With SevenNet-0 (machine-learned potential), we obtain for orthorhombic ordered Al₀.₇₅In₁.₂₅O₃ (space group Imm2) a formation energy of -1.94 eV atom⁻¹.